First-principles data

CaMgH2N2 (Pnnm, no. 58); DFT-HSE06; mean distance from Ca to its 4 nearest neighbours 2.331 Å
CaMg2Al2Se6 (P1); DFT-HSE06; mean distance from Ca to its 4 nearest neighbours 2.853 Å